Calculated properties

Ba2Pd2Ga in C2/c
functional: r2SCAN
L* (CIELAB colour): 77
a*: 3
color parameter b*: 7
CIELAB chroma: 7

Ba4ScU3O12 in C2/m
functional: r²SCAN+U
formation energy from the elements: -3.50 eV atom⁻¹